trechmannite (AgAsS₂)
functional: DFT (PBEsol)
calculated band gap: 0.98 eV
measured: AgAsS2 (phase not stated): band gap 1.95 eV

MgO₃Zr [Cm], under biaxial strain of -3.6% in the (001) plane
functional: CHGNet 0.3.0 (machine-learned potential)
energy relative to the unstrained cell: 21.13 meV/atom
mean in-plane stress, positive in tension: -7.827 GPa

NaCa [P4/mmm], on the lattice of SrCa
functional: SevenNet-0 (machine-learned potential)
lowest optical phonon at the zone centre (negative if imaginary): 65.86 cm⁻¹

SrScSn2Si2 [Amm2], -0.5% biaxial strain in the (001) plane
functional: DFT-LDA
volume: 22.2 Å³ per atom

GeO₁₂Si₂Sn₃ [P2], under 2.5 GPa
functional: DFT (PBE)
static dielectric constant: 8.1

Ge₂Se₃Sn₂Te [Pm], under biaxial strain of -1.5% in the (001) plane
functional: rev-vdW-DF2
longest distance from Ge to its first shell of neighbours: 2.831 Å
strain normal to the (001) plane: 0.738 %

GeO₈SnTi₂ [Pmmm], -0.8% [001] uniaxial strain
functional: DFT (PBEsol)
longest distance from Ge to its first shell of neighbours: 1.969 Å
mean transverse strain: 0.085 %

NW₂ [P-31m], under biaxial strain of -2% in the (0001) plane
functional: PET-OMat-S (machine-learned potential)
energy relative to the unstrained cell: 10.49 meV/atom
mean in-plane stress, positive in tension: -7.322 GPa